Computed values

## FeSc4V3O16 (space group P-4m2)
r²SCAN+U results
site magnetic moment (max.): 2.32 μ_B
net magnetization: 0.00 T
energy change from FM to the most stable non-FM ordering: -2 meV per magnetic atom

## Ba<sub>4</sub>Hf<sub>2</sub>O<sub>11</sub>Sc<sub>2</sub> (space group C2)
DFT-HSE06 results
computed min. direct gap: 4.38 eV

## GeS<sub>24</sub>Sc<sub>24</sub>Te<sub>11</sub> (space group Pmmm)
LAK results
formation energy per atom: -1.80 eV atom⁻¹

## NdAlO3 (space group Cmcm), (310) surface
DFT-r2SCAN results
specific surface energy: 1.11 J/m^2

## K<sub>2</sub>P<sub>7</sub>Pd<sub>9</sub>Zr<sub>3</sub> (space group P-6)
r²SCAN+rVV10 results
computed band gap: 0.00 eV

## Zn(OH)F (space group Pnma)
r²SCAN+rVV10 results
shear modulus: 35 GPa
Young's modulus E: 92 GPa

## Li2Cd3S4 (space group P42/nmc)
r²SCAN+rVV10 results
computed min. direct gap: 2.00 eV

## ZnIn2TiO6 (space group Ibca)
DFT-HSE06 results
net magnetic moment μ: 0.00 μB per atom

## Bi<sub>2</sub>Li<sub>2</sub>RbSbSe<sub>3</sub>Te<sub>3</sub> (space group Cm)
DFT-HSE06 results
computed min. direct gap: 1.67 eV
computed band gap with SOC: 0.94 eV

## Ac<sub>2</sub>SeTe (space group P4/mmm)
r²SCAN+rVV10 results
specific surface energy of the easiest face in its most favourable termination: 0.77 J/m^2

## ScPd5Sn (space group P4/mmm)
DFT-r2SCAN results
bulk modulus: 146 GPa

## tapiolite iron(II) tantalate
DFT-r2SCAN results
site magnetic moment (max.): 3.46 μ_B
net magnetization: 0.00 T
energy change from FM to the most stable non-FM ordering: -3 meV per magnetic atom
expt.: ordered moment = 4.08 μB (for Fe)